Calculated properties

crystal, system, theory, remark, ¹⁷O isotropic hyperfine coupling constant [MHz], ¹⁷O hyperfine principal value (smallest in magnitude) [MHz], principal ¹⁷O hyperfine coupling constant of intermediate magnitude [MHz], principal value of A(¹⁷O) with the largest magnitude [MHz]
low-density a-InGaZnO4 (ρ = 4.75 g/cm³), "O atom (neighbours Ga at 1.86 Å (which has 4 O), Ga at 1.87 Å (3 O), Ga at 1.94 Å (4 O); 3.0 Å from the defect) at an O vacancy holding two H (charge +1; as H2; the missing O was bonded to 1 Ga and 2 Zn; nearest metals Ga at 1.8 Å, Zn at 2.6 Å, Zn at 2.8 Å, In at 3.1 Å and Ga at 3.7 Å)", LAK on r2SCAN geometries, not checked against measurements; a learned potential made the glass; the structure isn't a minimum in HSE06; this form is never the stable one in HSE06, -47.3, -35.6, -35.9, -70.2
amorphous In-Ga-Zn oxide (In:Ga:Zn = 1:1:2), "O atom (neighbours Ga at 1.91 Å (which has 4 O), Zn at 1.93 Å (3 O), Zn at 2.01 Å (4 O); 3.32 Å from the defect) at an O vacancy (charge +1; the missing O was bonded to 1 In, 1 Ga and 2 Zn; nearest metals Zn at 1.7 Å, Zn at 2.0 Å, In at 2.3 Å, Ga at 2.9 Å and Ga at 3.7 Å)", r2SCAN meta-GGA, not checked against measurements; a learned potential made the glass; this form is never the stable one in HSE06, -30.0, -21.4, -21.7, -46.9